Crystal & Symmetry & System & Theory & Remark & Result \\
\hline
sapphire (Al2O3) & - & carbon at the aluminum position paired with yttrium at the aluminum position (CAl–YAl), charge +2, spin 1/2, about C1 symmetry, nucleus: Al with 5 O at 1.80 to 1.95 Å, 1.85 Å from the atom with the most spin & PBEsol on HSE06 geometries & - & ²⁷Al C_Q 6.25 MHz; net unpaired spin inside the atomic Voronoi polyhedron -0.002 electrons \\
cubic Y2O3 & Ia-3 & calcium at the yttrium position paired with fluorine at the oxygen position (CaY–FO), charge -1, spin 1/2, on the Y site with 6 O at a mean 2.28 Å, about C1 symmetry, nucleus: Y with 5 O at 2.22 to 2.33 Å and 1 F at 2.42 Å, 4.0 Å from the atom with the most spin & HSE06 & hardly checked against measurements for such a metal; the orbital term is left out, and may be large; the isotropic part lacks core polarization & A_iso(⁸⁹Y) -32.9 MHz; ⁸⁹Y uniaxial hyperfine constant (A∥ − a_iso)/2 -3.45 MHz \\
amorphous In-Ga-Zn oxide (In:Ga:Zn = 2:1:3) & - & Zn atom (bonded to 5 O; to 4 O without the defect; 2.61 Å from the defect) at interstitial H (charge +1; as a hydroxyl; nearest metals Ga at 2.2 Å, Zn at 2.4 Å, Zn at 2.6 Å, Ga at 2.9 Å and In at 2.9 Å) & r²SCAN & such values missed their lab check; a learned potential made the glass & ⁶⁷Zn quadrupole coupling constant (C_Q) -18.4 MHz; electric-field-gradient (EFG) asymmetry η 0.34 \\
the reaction CH3NCH* → CH3N* + CH* on Al-terminated NiAl(100) & - & - & r2SCAN+rVV10//rev-vdW-DF2 & not checked against measurements & reaction energy for separately adsorbed reactants and products 0.03 eV \\
Cu diffusion along the Σ13 (31-40)[0001] symmetric tilt grain boundary in hcp Ru & - & - & RPBE & the same calculation in r2SCAN missed its lab check & vacancy-mediated migration barrier of substitutional Cu on Ru sites along [0001], as an Cu–vacancy pair 1.52 eV; vacancy-mediated migration barrier of substitutional Cu on Ru sites along [5-720], as an Cu–vacancy pair 1.63 eV; barrier to copper migration by an interstitial or interstitialcy mechanism along [0001] 1.41 eV; barrier to copper migration by an interstitial or interstitialcy mechanism along [5-720] 1.80 eV \\
the reaction TiCp2(NH)* → TiCp(NH)* + (Cp)* on N/Ti-terminated TiN(100) & - & - & harmonic transition-state theory on optB88-vdW//rev-vdW-DF2 & the same calculation in rev-vdW-DF2 missed its lab check on barriers & log10 of the forward rate constant in s⁻¹ at 200 °C 10.6; log10 of the forward rate constant in s⁻¹ at 300 °C 11.1; log10 of the forward rate constant in s⁻¹ at 400 °C 11.5; log10 of the reverse rate constant in s⁻¹ at 300 °C, per site at unit coverages 11.3 \\
α-cristobalite SiO2(101) slab bearing 4.9 single silanols (≡Si-OH) per square nanometer of surface & - & band of the Si-O stretch of OH bonded to Si (one mode per cell) at the reacting site after the step O-H* + GaMe3 → O-GaMe2* + CH4, A_cell = 1.6 nm² & rev-vdW-DF2 & not checked against measurements; the product may have lower forms & per-cell infrared absorption intensity for light polarized normal to the surface 49 km/mol \\
H_i in a-Al-Sn-Zn-O (Al:Sn:Zn = 1:2:4) & - & averaged over 5 sites with the hydroxyl O coordinated by 1 Sn and 2 Zn, E_F at the CBM, referenced to ½H2 & HSE06 & a learned potential made the glass; not checked against measurements & E^f (q = +1) -0.40 eV \\
zinc-blende AlAs & F-43m & O on As's site next to a vacancy of Al, charge 0, C3v symmetry, local vibrational mode: the 4th highest of 5, in a phonon gap & r²SCAN & the ground state's spin is unsure & fraction of the mode's kinetic energy localized on the defect's O atom 0.52; fraction of the mode's kinetic energy on an Al atom 1.92 Å from the defect's O (largest fraction among 3 such atoms) 0.07; fractional contribution to the mode's kinetic energy from the 2nd largest contributor of 3 aluminum atoms 1.92 Å from the defect's oxygen 0.07; fractional contribution to the mode's kinetic energy from the 3rd largest contributor of 3 aluminum atoms 1.92 Å from the defect's oxygen 0.07; fractional contribution to the mode kinetic energy from an As atom in the neighbourhood of the defect 0.06; angle of the mode eigenvector to a ⟨111⟩ axis at the defect's oxygen atom 0 deg \\
adsorbed SiH3SiH2SiH2 on the Ni-terminated δ-phase Ni2Si(100) slab (lattice parameters b < a < c) with a preadsorbed Si coverage of 13.4 nm⁻² & - & lateral cell area: 1.05 nm² & RPBE//rev-vdW-DF2 & the same calculation in rev-vdW-DF2 missed its lab check on clean surfaces; the surface itself rearranges & reaction energy of formation from gaseous SiH4 and gaseous H2 -0.22 eV \\
monoclinic ZrO2 & P21/c & C on O's site next to C on O's site, charge -1, spin 1/2, on the O site with 4 Zr at a mean 2.21 Å and the O site with 3 Zr at a mean 2.09 Å, about C1 symmetry, nucleus: Zr with 6 O at 2.11 to 2.21 Å and 1 C at 2.41 Å, 2.95 Å from the atom with the most spin & HSE06 & this charge is never the stable one & net unpaired spin inside the atomic Voronoi polyhedron 0.069 electrons; s contribution to the site's PAW-sphere spin magnetisation 0.010 electrons; integrated p spin density inside the atomic PAW sphere 0.003 electrons; d-orbital spin population in the atom's PAW sphere 0.041 electrons; f component of the site's PAW-sphere spin magnetisation 0.001 electrons \\
beta-Si3N4 & P63/m & B on Si's site next to C on Si's site, net spin 2 μB at charge +1 and 1 μB at charge 0, in a metastable form at charge +1 & HISS & - & mass-weighted lattice relaxation ΔQ between the +1 and 0 charge states 1.41 amu^½ Å; max. atomic displacement, +1/0 0.20 Å \\